Simulation summary

r2SCAN shifted to the HSE06 gap gives pyrochlore Gd2Ti2O7 an E_onset (direct absorption, α = 10/μm) of 4.74 eV, a direct optical absorption coefficient α at λ = 589 nm of 0.00 per μm and a theoretical maximum power conversion efficiency of a 0.5 μm thick solar cell from direct absorption of 0.0 %.
DFT (r2SCAN) predicts that monoclinic LaGa3 [C2/m] has an electric field gradient (EFG) Vzz at lanthanum nuclei of 3.08 ×10²¹ V/m², an asymmetry parameter η of the La EFG tensor of 0.80, a La NQCC (absolute value) of 15.4 MHz and a highest nuclear quadrupole resonance frequency of lanthanum of 3.06 MHz.
DFT (r2SCAN) gives monoclinic Cu7Ag [C2/m] an average QTAIM atomic volume of Cu of 11.8 Å^3 and an average QTAIM atomic volume of Ag of 15.3 Å^3.
DFT (r2SCAN) predicts that orthorhombic Ag2Zn7 [Cmcm] has an average QTAIM atomic volume of Ag of 17.8 Å^3 and an average QTAIM atomic volume of Zn of 13.8 Å^3.